Simulation summary

Calculations on atomic Si adsorbed on Si-terminated Mo3Si(110) precovered with 11.8 O per nm² (supercell area of 1.35 nm²) with rev-vdW-DF2 (remark: the surface itself rearranges; the layer rearranges into a higher form than its reference, and a lower one may exist; the layer has a lower arrangement that the search missed) yield a sum of net atomic Bader charges over the adsorbate of -0.07 e, a ΔWF on adsorption of 0.01 eV and a highest harmonic vibrational frequency of the adsorbate of 326 cm-1.

Calculations on SiN(CH3)2 on Ru/Si-terminated CsCl-type RuSi(110) precovered with 14.4 Si atoms per square nanometre (supercell area of 0.97 nm²) with rev-vdW-DF2 (remark: the surface itself rearranges) yield a sum of net atomic Bader charges over the adsorbate of 0.32 e, a ΔWF on adsorption of -0.46 eV and a highest harmonic vibrational frequency of the adsorbate of 2993 cm-1.

With rev-vdW-DF2, we obtain for Ni(CH3C(CH2)CH3) on the Al-terminated NiAl(100) surface a sum of net atomic Bader charges over the adsorbate of -1.88 e, a ΔΦ (after minus before adsorption) at one adsorbate per 1.0 nm² of -0.22 eV and a highest harmonic vibrational frequency of the adsorbate of 3015 cm-1.

Calculations on OOH on PF3-precovered Ru(0001) (2.9 PF3/nm²) (supercell area of 1.02 nm²) with rev-vdW-DF2 (remark: an adsorbed state may be short-lived) yield a sum of net atomic Bader charges over the adsorbate of -0.59 e, a ΔWF on adsorption of -0.09 eV and a highest harmonic vibrational frequency of the adsorbate of 3584 cm-1.

Calculations on an adsorbed N atom on α-cristobalite SiO2(101) with 4.9 NH2 per square nanometre (surface coverage 0.61 /nm²) with r²SCAN+rVV10 (remark: the surface is metastable, as it has a lower form; at best metastable, as a reacted form is lower in r2SCAN+rVV10) yield an adsorbate charge state from Bader charge analysis (net charge, electron gain negative) of -0.51 e, an adsorption-induced change in vacuum level, ΔE_vac of 0.43 eV and an absolute net spin population of the adsorbate from Hirshfeld analysis of 0.83 μB.

With rev-vdW-DF2, we obtain for HI adsorbed on an aluminum-terminated RuAl(100) slab precovered with 13.0 oxygen atoms per nm² (supercell area of 1.07 nm²) (remark: the surface itself rearranges; the layer rearranges into a lower form than its reference; the layer has a lower arrangement that the search missed; may include a further rebuilding of the surface) a sum of net atomic Bader charges over the adsorbate of 0.03 e, a ΔWF on adsorption of -0.15 eV and a highest harmonic vibrational frequency of the adsorbate of 2168 cm-1.

Calculations on CO adsorption on the bare tetragonal-phase SrTiO3(001) slab, SrO termination (molecularly adsorbed at 0.83 per nm²) with r²SCAN+rVV10 (remark: the real surface's reconstruction is left out; a bond of the surface opens) yield an adsorbate charge state from Bader charge analysis (net charge, electron gain negative) of -0.22 e and an adsorption-induced change in vacuum level, ΔE_vac of 0.82 eV.

With rev-vdW-DF2, we obtain for AlCl3 coadsorbed with a pre-existing acetylacetonate adlayer (2.5 acac per nm²) on an Al/Sc-terminated Al3Sc(111) slab (2.03 nm² cell, acac: acetylacetonate) (remark: the layer rearranges into a higher form than its reference, and a lower one may exist) a sum of net atomic Bader charges over the adsorbate of -0.90 e, a ΔWF on adsorption of 0.32 eV and a highest harmonic vibrational frequency of the adsorbate of 455 cm-1.

With r²SCAN+rVV10, we obtain for CoCp(CO)2 adsorbed on bare Cu(100) (coverage 0.99 per nm², intact) (remark: partly dissociated, with a bond stretched by over 18%) an adsorbate charge state from Bader charge analysis (net charge, electron gain negative) of -0.85 e and an adsorbate-induced work-function shift, Δφ of -0.13 eV.

With rev-vdW-DF2, we obtain for AlH(N(CH3)2) adsorbed on Al/Cu-terminated η2-CuAl(001) (axes b < c < a) a sum of net atomic Bader charges over the adsorbate of 0.08 e, a ΔΦ (after minus before adsorption) at one adsorbate per 1.23 nm² of -0.05 eV and a highest harmonic vibrational frequency of the adsorbate of 3002 cm-1.

With rev-vdW-DF2, we obtain for Rh(acac)(cod) adsorbed on Rh(211) precovered with 5.6 CH3 per nm² (1.78 nm² cell, acac: acetylacetonate, cod: 1,5-cyclooctadiene) a sum of net atomic Bader charges over the adsorbate of -0.47 e, a ΔWF on adsorption of -0.49 eV and a highest harmonic vibrational frequency of the adsorbate of 3094 cm-1.

Calculations on Ni(CH2CHCH2)Cp adsorbed on Ni-terminated δ-Ni2Si(100) (axes b < a < c) precovered with 1.9 CH2CHCH2 per nm² (supercell area of 1.05 nm²) with rev-vdW-DF2 yield a sum of net atomic Bader charges over the adsorbate of -0.50 e, a ΔWF on adsorption of -0.48 eV and a highest harmonic vibrational frequency of the adsorbate of 3144 cm-1.